formula; space group; case; method; volume [Å³ per atom]
ordered Ta0.5Nb0.5B; Amm2, orthorhombic; [100] axis strained uniaxially by +1%; GGA-PBE; 11.5